Task: estimate the r2SCAN result for the AgO₂(210) surface (space group P4₂/mnm).
Answer: surface energy σ 0.59 J m⁻²

Q: What does Eliashberg theory (on r²SCAN's linear response, with PBEsol's spin-orbit correction) give for LaThSc₂Sb₄ (space group R3̄m) (spin-orbit: if heavy)?
A: The Tc from the isotropic Eliashberg equations using r2SCAN with any SOC correction applied is 0.0 K, the anisotropic Eliashberg Tc (r2SCAN, with any spin-orbit correction) is 0.0 K, the EPC constant λ (r2SCAN, SOC-corrected where applicable) is 0.19, the ω_log (r2SCAN, with any SOC correction) is 13.4 meV, the electronic heat capacity coefficient calculated with r2SCAN, after any correction for spin-orbit interaction is 6.94 mJ/(mol K²) and the λ⟨ω²⟩ is 51 meV².

Task: estimate the r2SCAN result for Sc2Mg12N3 (space group R-3m).
Answer: enthalpy of formation -0.62 eV per atom

Task: estimate the r2SCAN result for LiMnSe₂ (space group P3̄m1).
Answer: density ρ 4.81 g/cm3, E_hull (compound itself excluded from the hull) 10 meV per atom, cohesion energy 3.48 eV per atom and DOS at the Fermi level 0.43 per eV per atom

Task: estimate the r2SCAN result for Co3RuSi4 (space group R3).
Answer: enthalpy of formation -0.50 eV per atom

Q: What does r²SCANh give for Ga4Al2P4S3 (space group Cmc21) (remark: without LO-TO splitting)?
A: The top zone-centre optical mode is 522 cm-1.

Q: What does r2SCAN give for the SrOs₃PtSb₁₂(022̄1) surface (space group R3̄)?
A: The E_vac − EF is 4.37 eV.

Q: What does PBEsol give for YNiAs (space group P6₃/mmc)?
A: The density ρ is 6.98 g/cm3, the E_hull (compound itself excluded from the hull) is -31 meV per atom and the DOS at the Fermi level is 0.37 per eV per atom.